Simulation summary

ωB97M-V//r2SCAN+rVV10 gives the reaction O-[C4H12NSi]* + HfCp2Cl2 → O-Hf(C5H5)2Cl* + [C4H12NSi]Cl (HfCp2Cl2 = dichlorobis(cyclopentadienyl)hafnium) at a full inhibitor layer of bis(dimethylamino)dimethylsilane (bound by SiMe2(NMe2)2 + H* → SiC4H12N* + C2H7N; 1.7 per nm²) on amorphous HfO2 with 6.7 OH per nm² (1.19 nm² cell) (remark: not checked against measurements; from a constrained structure, not a true saddle; one patch of a glass that a learned potential made) a transition-state energy relative to the separated reactants of 2.95 eV and an activation energy from the adsorbed state of 3.74 eV.
DFT-r2SCAN predicts that a regular Si-Si bond with added 2 F near the interface of Si4O5N2 on Si(001) (1.0 Å into the Si from interface 1) (remark: one site in one model; not checked against measurements) has a total energy gain from adding 2 free F atoms, charge state 0 throughout of 9.56 eV, a binding energy (positive if bound) relative to 2 free F atoms (Fermi level at the VBM of Si) of 9.56 eV, a binding energy (positive if bound) relative to 2 free F atoms (Fermi level at mid-gap of Si) of 9.56 eV and a binding energy (positive if bound) relative to 2 free F atoms (Fermi level at the CBM of Si) of 9.56 eV.
RPBE on rescaled rev-vdW-DF2 geometries predicts that one F atom filling a monovacancy 2.2 Å beneath the Ti(0001) surface (off-site relaxation of F) (remark: the same calculation in rev-vdW-DF2 missed its lab check on pure metals; magnetic, but relaxed without spin; metastable, as a structure with a displaced host atom lies over 1 eV lower) has an E_f(F_Ti) vs. HF(g) − 0.5 H2(g) and solid Ti of 1.22 eV and a segregation energy relative to the equivalent site 4.5 Å below the surface (negative if this site is favored) of 0.41 eV.
DFT-HSE06 gives polar orthorhombic (Pca21) Hf0.5Zr0.5O2 with Nb on 6.25% of the cation sites and N on 3.12% of the anion sites (stress-free, Hf15Zr15Nb2O62N2 SQS supercell, one configuration) an average low-frequency dielectric constant at constant strain of 24.2, an ε_aa(0) at fixed strain, a being the long axis of 20.0, an ε_22^S (static) of 26.2 and a κ along the polar axis c (static, fixed strain) of 26.3.
r2SCAN+rVV10 predicts that imidazole adsorbed on amorphous Si2N2O with 1.7 NH2, 3.4 OH and 3.4 NH per nm² (non-dissociative adsorption, θ = 0.85 nm⁻²) (remark: one small patch, and a learned potential made the glass; the surface is metastable, as it has a lower form) has a minimum H-bond length, surface O-H···N (H···acceptor distance) of 1.77 angstrom, a largest change in nitrogen-hydrogen bond length on adsorption of 0.015 angstrom and a largest change in carbon-nitrogen bond length on adsorption of -0.015 angstrom.
a collision-limit estimate on CCSD(T)//PBE0-D3(BJ) predicts that the gas-phase reaction WF2Cl4 → WF2Cl3 + Cl (remark: not checked against measurements) has a maximum possible log10 k∞ at 200 °C, k∞ in s⁻¹ of -7.0, a maximum possible log10 k∞ at 300 °C, k∞ in s⁻¹ of -2.7 and a maximum possible log10 k∞ at 400 °C, k∞ in s⁻¹ of 0.4.
RPBE//rev-vdW-DF2 predicts that CH(ads) → C(ads) + H(ads) on Mo(110) covered with 10.7 O atoms nm⁻² (in-plane cell area 1.12 nm²) (remark: not checked against measurements; the layer rearranges into a lower form than its reference; the layer has a lower arrangement that the search missed) has a ΔE of reaction with adsorbates at infinite separation of 0.08 eV.
HSE06 at r2SCAN's lattice gives B on C's site next to O on C's site in 4H-SiC (P63mc) (4H polytype, charge +1, Cs symmetry) a ⟨d(B–Si)⟩ over 3 Si neighbors of the defect B of 1.889 angstrom and a ⟨d(O–Si)⟩ over 3 Si neighbors of the defect O of 1.916 angstrom.